Al5Sb3PAs (space group P1)
functional: r²SCAN
remark: doubtful: it includes the strain energy of another functional's geometry
energy of mixing from Al5P4As and Al5Sb4As in the I-4 structure: 20.73 meV/atom